According to r2SCAN, La2Ni4ZnAs3 (space group P-4m2) has a resistivity times mean free path along worst axis of 28.3 ×10⁻¹⁶ Ω m². According to r2SCAN, V12Al3Ge (space group Pmmm) has a resistivity times mean free path along worst axis of 24.8 ×10⁻¹⁶ Ω m².